Q: What does r2SCAN-D4//ωB97X-D3(BJ) give for the gas-phase dissociative electron attachment e⁻ + CoCp(CO)(OH2) → CoCp(OH2)⁻ (rearranged) + CO (remark: not checked against measurements; a ground state's spin is unsure)?
A: The thermochemical threshold energy at 0 K is 0.21 eV.

Q: What does r2SCAN with a full core hole give for an O atom (neighbours Zn at 1.90 Å (which has 4 O), Zn at 1.94 Å (4 O), Zn at 1.95 Å (4 O), Zn at 1.99 Å (4 O)) in amorphous Ga-Zn oxide (Ga:Zn = 1:5) (defect-free, quenched sample 7, 1 eV broadening, energy scale calibrated to ZnO's measured peak) (remark: not checked against measurements; a learned potential made the glass)?
A: The peak cross-section of the O K-edge absorption (1st of 3 peaks) is 0.77 Mb, the peak cross-section of the O K-edge absorption (2nd of 3 peaks) is 1.03 Mb and the peak cross-section of the O K-edge absorption (3rd of 3 peaks) is 0.44 Mb.

Q: What does DD-PBE0 on HSE06 geometries give for a pair made of Sn on the Hf site and W on the Hf site in monoclinic hafnium dioxide in #14 (charge +1, spin 1/2, about C1 symmetry, nucleus: O with 1 W at 1.93 Å and 2 Hf at 2.17 Å, 1.93 Å from the atom with the most spin) (remark: the sign means little, as η is near 1)?
A: The quadrupole coupling eQVzz/h of ¹⁷O is 2.51 MHz.

Task: estimate the harmonic transition-state theory on rev-vdW-DF2 result for the SiHCl2–Cl bond-breaking step SiHCl3* → SiHCl2* + Cl* on Si-terminated TaSi2(10-12) with 7.9 CH3O nm⁻² preadsorbed (1.53 nm² cell) (remark: this method missed its lab check on clean surfaces' barriers; the layer has a lower arrangement that the search missed; the surface itself rearranges; counts from the reactant's rearranged layer; the top may be too high, as its layer is in a higher form than the reactant's; the search may have missed a lower arrangement of the layer; may include a further rebuilding of the surface; the barrier may be too low, as DFT didn't follow the whole path).
Answer: log10 of the reaction probability per collision from the gas (300 °C, if the layer doesn't block it) -6.3

Task: estimate the HSE06-D3(BJ)//r2SCAN+rVV10 result for the reaction PH2C(CH3)3(g) → PHC(CH3)3* + H* (dissociative adsorption; PHC(CH3)3 goes to the In atom and H to the Sb atom) at two bonded surface atoms (bare In and bare Sb) on clean InSb (110) (1.80 nm² cell) (remark: not checked against measurements).
Answer: adsorption energy before reaction (negative if bound) -1.26 eV and reaction energy (from the separated reactants to the product) -0.52 eV

Q: What does DFT (PBEsol) give for the band of the umbrella of CH3 bonded to Si (2 modes per cell) at the reacting site after the step O-H* + SiMe3(OEt) → O-SiMe2(OEt)* + CH4 on α-cristobalite SiO2(101) with 4.9 single silanols per nm² (1.6 nm² cell) (remark: not checked against measurements; the product may have lower forms; rough, from few k-points)?
A: The infrared intensity (per cell, summed over both in-plane directions) is 69 km/mol.

Task: estimate the RPBE result for a normal Si-N bond near the interface of a nitrided SiO2 layer on the polar faces of 4H-SiC (0.3 Å into the amorphous SiO2 from interface 1, the Si face, (0001), of 4H-SiC against nitrided SiO2, total charge 0, reaction: Si-N + HF → Si-F + H-N) (remark: one path at one site in one model; an end point may not be fully relaxed; not checked against measurements).
Answer: energy of the final state relative to the neutral site alone and HF in the gas 1.68 eV

Q: What does harmonic transition-state theory on r2SCAN+rVV10//rev-vdW-DF2 give for SiH4(ads) → SiH3(ads) + H(ads) on Si-terminated tetragonal MoSi2(112), C6H6-precovered at 1.8 nm⁻² (1.65 nm² cell) (remark: the same calculation in rev-vdW-DF2 missed its lab check on clean surfaces' barriers)?
A: The log10 of the forward rate constant in s⁻¹ (200 °C) is 6.8, the log10 of the forward rate constant in s⁻¹ (300 °C) is 7.6, the log10 of the forward rate constant in s⁻¹ (400 °C) is 8.1 and the log10 of the reaction probability per collision from the gas (300 °C, if the layer doesn't block it) is -3.9.

Task: estimate the PBEsol on HSE06 geometries result for Cu on the Hf site in hafnon (hafnium orthosilicate) (charge -1, spin 1, about C2v symmetry, nucleus: Si with 4 O at 1.61 to 1.63 Å, 2.67 Å from the atom with the most spin) (remark: the isotropic part lacks core polarization).
Answer: isotropic ²⁹Si hyperfine coupling a 8.75 MHz and axial ²⁹Si hyperfine coupling b (A∥ = a + 2b) 0.71 MHz

Q: What does PBEsol ΔSCF on r2SCAN+rVV10 geometries give for a C atom (bonded to 2 H, N and C; one of 2 alike) of intact adsorbed HNEt2 on Ru(0001), with a quarter layer of O in hcp hollows (2×2) (coverage 0.99 per nm²) (remark: its lab check passed, but had no case like this)?
A: The core-level C 1s binding energy (from the Fermi level, calibrated to one measured line) is 285.39 eV.

Q: What does TASK on r2SCAN geometries give for heavily iodine-doped β-Ga2O3 (C2/m) with dopants occupying 5.56% of the oxygen sites (3.2×10²¹ atoms/cm³) (periodic array of neutral dopants, site beside 3 Ga (1 of them tetrahedral), at the undoped r2SCAN lattice, no spin-orbit coupling) (remark: not checked against measurements)?
A: The shift of the conduction band edge on doping (aligned at the host's cores) is -0.103 eV, the spectral weight kept by the conduction band edge is 83 % and the share of the conduction band edge on I is 2.1 %.

Q: What does HSE06 on r2SCAN geometries give for an In atom inserted into amorphous Zr2Al2O7 (charge 0, mean over cells' lowest sites) (remark: not checked against measurements; a learned potential made the glass; charge or spin leaves the guest in some cells)?
A: The solution energy (against a free In atom) is 0.81 eV.

Task: estimate the r2SCAN+rVV10 result for a Si dangling bond with three Si back-bonds in the near-interface region of Si(001) covered by Si2N2O (1.0 Å into the Si from interface 2, total charge 0, reaction: Si• + H2O → Si-OH + H) (remark: one path at one site in one model; the bonds that change differ from those named; the released atom ends up bonded, not free; not checked against measurements).
Answer: reverse barrier 1.22 eV

Task: estimate the PBEsol (partly with r2SCAN force constants) + T-matrix and Boltzmann transport result for Ce on the Ga site in monoclinic gallia (octahedral Ga site, charge +1, no free-carrier scattering, 1e20 defects/cm³) (remark: the same calculation in r2SCAN missed its lab check on dopants that give free carriers; the defect's scattering is probably a little low).
Answer: mean phonon-defect scattering rate (1.5 THz) 59 ns⁻¹, mean phonon-defect scattering rate (2 THz) 84 ns⁻¹, mean phonon-defect scattering rate (3 THz) 110 ns⁻¹, mean phonon-defect scattering rate (4 THz) 76 ns⁻¹ and mean phonon-defect scattering rate (6 THz) 83 ns⁻¹

Q: What does HSE06-D3//r2SCAN+rVV10 give for NF3 on a fluorinated bixbyite In2O3(111) slab with 3.4 F in bridging sites per nm² (coverage 0.56 per nm², reacted: split into NO (with O from the surface, unbound) and 3 × F (on In), 3 F-N bonds opened) (remark: not checked against measurements; other products may be lower)?
A: The reactive adsorption energy from the gas (negative if exothermic) is -4.27 eV.

Task: estimate the RPBE result for Re cluster with 5 atoms on Mo(110) (lowest form found, unreacted with the surface) (remark: the same calculation in r2SCAN+rVV10 missed its lab check).
Answer: binding energy per atom against isolated adatoms (positive if bound) 0.28 eV, energy to detach one atom as an isolated adatom 0.37 eV, energy per atom relative to the bulk metal 0.90 eV, binding energy per atom against free atoms (positive if bound) 6.14 eV and energy to split into adsorbed clusters of 3 and 2 atoms 0.88 eV

Task: estimate the LAK on r2SCAN geometries result for an In atom (neighbours O at 2.12, 2.14, 2.15, 2.17 and 2.24 Å; H at 2.07 Å; nearest metal In at 3.18 Å; 2.07 Å from the defect) at an O vacancy holding two H (charge +2; as one H on metal and a hydroxyl; the missing O was bonded to 3 In; nearest metals In at 2.1 Å, In at 2.1 Å, In at 2.2 Å, In at 3.0 Å and In at 3.5 Å) in amorphous In-Ga-Zn-O (In:Ga:Zn = 4:1:1) (remark: such values missed their lab check, which had only other elements; a learned potential made the glass; the structure isn't a minimum in HSE06; the sign means little, as η is near 1).
Answer: quadrupole coupling C_Q of ¹¹⁵In -102 MHz and field-gradient asymmetry η 0.96

Task: estimate the DFT (r2SCAN) result for an O atom (bonded to 3 Ga; 2.72 Å from the defect) at interstitial H (charge +1; as a hydroxyl; nearest metals Ga at 2.3 Å, Ga at 2.5 Å, Ga at 2.5 Å, Ga at 2.9 Å and Zn at 3.0 Å) in amorphous In-Ga-Zn-O (In:Ga:Zn = 2:3:1) (remark: such values missed their lab check; a learned potential made the glass; includes a lasting rearrangement of the glass).
Answer: quadrupole coupling C_Q of ¹⁷O 6.21 MHz and field-gradient asymmetry η 0.41

Q: What does r2SCAN+rVV10 give for the band of the twist of SiH2 bonded to two O (mixed with the bend of OH bonded to two Zn; one mode per cell) at the reacting site after the step O-H* + O-SiH2(NEt2)* → (O)2SiH2* + HNEt2 (earlier: SiH2(NEt2)2 binds at O-H and loses NEt2 as HNEt2) on a-InGaZnO4 with 6.9 surface OH sites per nm² (1.2 nm² cell) (remark: not checked against measurements; one small patch, and a learned potential made the glass; the product may have lower forms)?
A: The infrared intensity (per cell, field normal to the surface) is 4.9 km/mol.

Q: What does PBEsol on r2SCAN geometries give for Nb-site Be in amorphous Ni60Nb40 (mean over sites) (remark: not checked against measurements; a learned potential made the glass; only 2 sites gave a value)?
A: The substitution energy (against bulk Be and bulk Nb) is 0.73 eV.

Task: estimate the LAK on r2SCAN geometries result for an O atom (bonded to 2 In and 1 Ga at 1.82 to 2.16 Å) in amorphous In-Ga-Zn-O (In:Ga:Zn = 3:2:1) (defect-free, quenched sample 6) (remark: such values missed their lab check; a learned potential made the glass).
Answer: quadrupole coupling C_Q of ¹⁷O 4.41 MHz

Task: estimate the PBE0-D3(BJ)/SMD//B3LYP-D4 result for the aqueous cleavage of the In-As bond of In(OH)2(H2O)-AsH2 (a cluster model of InAs) by OH⁻ (6 further explicit waters, etchant at 1 mol/L, hydrolysis) (remark: this method missed its lab check; the metal has fewer neighbors than in many solids, so may react far more easily than its film; the metal may hold too few waters; ωB97M-V's barriers on metals are below measured ones).
Answer: Gibbs energy barrier at 25 °C (largest rise from the reactants or any minimum reached first) 108.7 kJ/mol and log10 of the Eyring rate per bond in s⁻¹ (25 °C, 1 mol/L of etchant) -6.2

Task: estimate the RPBE//rev-vdW-DF2 result for the reaction TiCpCl3* + Si* → TiCpCl2* + SiCl* on Si/Ti-terminated C54-TiSi2(131) (axes a < b < c) (remark: this method puts whole depositions too far uphill).
Answer: reaction energy (each species adsorbed separately) -0.84 eV

Q: What does r2SCAN on HSE06 geometries give for a pair made of Sc on the Mg site and Ti on the Mg site in magnesia in #225 (charge 0, spin 3/2, about C2v symmetry, nucleus: O with 4 Mg at 2.01 to 2.14 Å, 1 Sc at 2.12 Å and 1 Ti at 2.17 Å, 2.17 Å from the atom with the most spin, mean of 2 alike) (remark: in a test radical the isotropic part was over 25% off the all-electron value)?
A: The isotropic ¹⁷O hyperfine coupling a is -1.31 MHz and the axial ¹⁷O hyperfine coupling b (A∥ = a + 2b) is 1.69 MHz.